Calculated properties

Within HSE06 ΔSCF on r²SCAN+rVV10 geometries, a C atom (bonded to H and 2 O) of intact adsorbed HCOOH on dehydrated amorphous SiO$_{2}$ surface exposing strained silicon atoms and bearing 1.4 free OH groups per square nanometer (coverage 0.69 per nm²) (remark: its lab check passed, but had no case like this; one small patch, and a learned potential made the glass; the surface is metastable, as it has a lower form; at best metastable, as a reacted form is lower; less sure, as electrons probably drifted into a level that the hole pulls down) is found to have a core-level C 1s binding energy (from the vacuum level of the adsorbate-free surface, calibrated to one measured line) of 297.08 eV.